Calculated properties

| formula | space group | system | functional | remark | result |
|---|---|---|---|---|---|
| Mn$_2$Rh$_3$As | P$\bar{3}$m1, no. 164 | on the lattice of Mn2Rh3Sb | PBEsol+SOC | - | average DOS within approximately ±0.2 eV of the Fermi level 0.616 states/eV per atom; largest local spin magnetic moment μ$_{spin}$ 3.770 μB; maximum absolute site-resolved orbital moment m$_{orb}$ 0.024 μB |
| MnGa$_2$Al$_6$ | P$\bar{6}$2m, no. 189 | +1% uniaxial strain along [0001] | BLYP | - | average DOS within approximately ±0.2 eV of the Fermi level 0.334 states/eV per atom |
| YbCo$_2$Ga$_2$ | I4/mmm, no. 139 | -2% biaxial strain in the (001) plane | GGA-PBEsol | doubtful: the average over energy may be far from the value at the Fermi level itself, and can even change the other way | average DOS within approximately ±0.2 eV of the Fermi level 2.111 states/eV per atom |
| Y$_4$Au$_2$InGa | R$\bar{3}$m, no. 166 | - | DFT-LDA | - | average DOS within approximately ±0.2 eV of the Fermi level 0.804 states/eV per atom |
| AuCu$_2$GaS$_4$ | I$\bar{4}$2m, no. 121 | +1% biaxial strain in the (001) plane | r²SCAN | - | average DOS within approximately ±0.2 eV of the Fermi level 0.640 states/eV per atom; ΔE vs. the undeformed cell 0.710 meV atom⁻¹; mean biaxial stress (tension positive) 0.658 GPa |
| Co$_3$Ni$_2$AgIn$_2$ | R3m, no. 160 | - | optB88-vdW | - | average DOS within approximately ±0.2 eV of the Fermi level 1.544 states/eV per atom; spin polarisation near the Fermi level -70.97 %; largest local spin magnetic moment μ$_{spin}$ 1.360 μB |
| YLuSb | P4/nmm, no. 129 | on the lattice of YScSb | GGA-PBEsol | - | average DOS within approximately ±0.2 eV of the Fermi level 0.695 states/eV per atom; Hill shear modulus 46.31 GPa; Young's modulus E in the Hill approximation 118.5 GPa; elastic constant C$_{11}$ 130.5 GPa; elastic constant C$_{12}$ 74.22 GPa; elastic constant C$_{13}$ 51.57 GPa |
| Co$_2$AgCuAl$_6$ | P3m1, no. 156 | at 12 GPa | r2SCAN-L | - | average DOS within approximately ±0.2 eV of the Fermi level 0.338 states/eV per atom |
| TiTaRu$_2$Al$_4$ | P4mm, no. 99 | - | r2SCAN-L | - | average DOS within approximately ±0.2 eV of the Fermi level 0.668 states/eV per atom |
| Pt$_2$GaSi | P2$_1$/m, no. 11 | - | r²SCAN | - | average DOS within approximately ±0.2 eV of the Fermi level 0.218 states/eV per atom |
| Hf2Co2Cu | P4/mbm | on the lattice of Hf2Co2Au | HSE | - | average DOS within approximately ±0.2 eV of the Fermi level 0.523 states/eV per atom |
| VCu$_3$ | P4/mmm, no. 123 | - | BLYP+SOC | - | average DOS within approximately ±0.2 eV of the Fermi level 0.728 states/eV per atom |
| B1 cadmium selenide | - | +1.8% shear strain between [110] and [001] | MS-B86bl | doubtful: the average over energy may be far from the value at the Fermi level itself, and can even change the other way | average DOS within approximately ±0.2 eV of the Fermi level 0.264 states/eV per atom |
| NbW$_4$Mo$_5$ | P4/mmm, no. 123 | - | HSE | doubtful | average DOS within approximately ±0.2 eV of the Fermi level 0.494 states/eV per atom |
| dinickel phosphide (Ni$_2$P) | I4/mcm, no. 140 | - | r²SCAN | - | average DOS within approximately ±0.2 eV of the Fermi level 0.570 states/eV per atom |
| HfAg | P4/nmm, no. 129 | - | HSEsol | - | average DOS within approximately ±0.2 eV of the Fermi level 0.413 states/eV per atom; average electron speed at the Fermi level 5.867 10⁵ m/s |
| HfNiAl | P$\bar{6}$2m, no. 189 | -2.4% uniaxial strain along [1-100] | r²SCAN | - | average DOS within approximately ±0.2 eV of the Fermi level 0.425 states/eV per atom; uniaxial stress (tension positive) -1.744 GPa |
| TiCoSi | P-62m | -4.5% biaxial strain in the (10-10) plane | GGA-PBEsol | - | average DOS within approximately ±0.2 eV of the Fermi level 0.824 states/eV per atom; ΔE vs. the undeformed cell 65.80 meV atom⁻¹; mean biaxial stress (tension positive) -18.34 GPa |
| Re$_3$S$_5$Se | P3m1, no. 156 | - | r2SCAN+rVV10 | - | average DOS within approximately ±0.2 eV of the Fermi level 0.879 states/eV per atom |
| HfMn$_2$As$_2$ | I4/mmm, no. 139 | -1% biaxial strain in the (110) plane | GGA-PBEsol | - | average DOS within approximately ±0.2 eV of the Fermi level 0.774 states/eV per atom; ΔE vs. the undeformed cell 2.228 meV atom⁻¹; mean biaxial stress (tension positive) -2.518 GPa |
| MgTi$_4$Ag$_2$Zn | R$\bar{3}$m, no. 166 | - | r2SCAN+D3(BJ) | - | average DOS within approximately ±0.2 eV of the Fermi level 0.735 states/eV per atom; spin polarisation near the Fermi level -23.58 %; largest local spin magnetic moment μ$_{spin}$ 1.088 μB |
| Hg$_2$Mg$_2$STe$_3$ | Pmmm, no. 47 | - | DFT-LDA | - | average DOS within approximately ±0.2 eV of the Fermi level 0.262 states/eV per atom |
| B2 cobalt monosilicide | - | +1.6% uniaxial strain along [001] | GW (G₀W₀@PBEsol) | - | average DOS within approximately ±0.2 eV of the Fermi level 0.760 states/eV per atom; spin polarisation near the Fermi level -53.40 % |
| Pd8Al | I4/mmm | at 6 GPa | r²SCAN | - | average DOS within approximately ±0.2 eV of the Fermi level 0.998 states/eV per atom |
| CoPt2 | I4/mmm | +2% biaxial strain in the (001) plane, other dimensions held | r²SCAN | - | average DOS within approximately ±0.2 eV of the Fermi level 0.689 states/eV per atom; average electron speed at the Fermi level 5.193 10⁵ m/s; spin polarisation near the Fermi level -49.54 %; largest local spin magnetic moment μ$_{spin}$ 2.234 μB |
| Li$_3$AuZn | C2/c, no. 15 | - | HSE | - | average DOS within approximately ±0.2 eV of the Fermi level 0.278 states/eV per atom |
| Y2Cr2C3 | C2/m | +2% biaxial strain in the (001) plane, other dimensions held | DFT-LDA | - | average DOS within approximately ±0.2 eV of the Fermi level 0.693 states/eV per atom |
| B2 IrAl | Pm$\bar{3}$m, no. 221 | +3% uniaxial strain along [110], other dimensions held | r²SCAN | doubtful | average DOS within approximately ±0.2 eV of the Fermi level 0.331 states/eV per atom; average electron speed at the Fermi level 3.966 10⁵ m/s |
| FeCo$_8$ | I4/mmm, no. 139 | +2% uniaxial strain along [100], other dimensions held | GGA-PBEsol | - | average DOS within approximately ±0.2 eV of the Fermi level 1.061 states/eV per atom; spin polarisation near the Fermi level -70.72 %; largest local spin magnetic moment μ$_{spin}$ 2.579 μB; uniaxial stress (tension positive) 7.451 GPa |
| RhPdAs | P4/nmm | +1.6% uniaxial strain along [100] | vdW-DF-cx | - | average DOS within approximately ±0.2 eV of the Fermi level 0.149 states/eV per atom |
| Mo$_2$NiPt | Pmm2, no. 25 | at 2 GPa | r²SCAN | - | average DOS within approximately ±0.2 eV of the Fermi level 0.761 states/eV per atom; average electron speed at the Fermi level 3.489 10⁵ m/s |
| W$_3$Pt | Pm$\bar{3}$n, no. 223 | -1% biaxial strain in the (001) plane | TM | - | average DOS within approximately ±0.2 eV of the Fermi level 0.873 states/eV per atom; ΔE vs. the undeformed cell 7.125 meV atom⁻¹; mean biaxial stress (tension positive) -7.374 GPa |